Computed values

orthorhombic Co3Pt3Ni2 (space group Immm) was studied in DFT (PBEsol), where its volume equals 12.3 Å³ per atom. Within r2SCAN meta-GGA, a neutral native Ca interstitial (Ca_i) in tetragonal Ca2CoPt3Si4 (space group P-4m2) (30-atom supercell) is found to have a largest shift of a host atom of 2.745 Å. Within HSE12s, an O dopant on a N site (O_N) in hexagonal Ba3FeN3 (space group P63/m) (1 in every 12 substituted) is found to have a net spin moment of the cell of 0.990 μB and a largest spin moment on one atom of 2.735 μB. Pt2BiTe3 (space group P-3m1) was studied in r2SCAN+D3(BJ)+SOC, where its density of states within about 0.4 eV of the Fermi level equals 0.360 states/eV per atom. tetragonal NaMg2AlSe4 (space group I-42m) was studied in DFT (PBEsol), where its elastic constant C44 equals 20.55 GPa, its highest zone-centre vibration of the computed cell equals 359.8 cm⁻¹, its Poisson's ratio (Hill average) equals 0.366, its longitudinal speed of sound in a polycrystal equals 4.038 km/s, its transverse speed of sound in a polycrystal equals 1.858 km/s and its elastic Debye temperature equals 210.1 K. The (100) surface of SrMg2AuGa (space group I4mm) (8.9 Å film) was studied in TM (remark: doubtful: it includes the strain energy of another functional's geometry), where its surface energy equals 0.98 J/m². Within PET-OMat-S (machine-learned potential), Cl substituting for Te in ScPd5Te (space group P4/mmm) (1 in 4) is found to have a substitution energy of 1.20 eV. Within HSE06 hybrid DFT, rhombohedral AgCuNiSn(10-10) surface (space group R-3m) (6.3-Å-thick slab) is found to have a density of states within about 0.2 eV of the Fermi level of 0.366 states/eV per atom.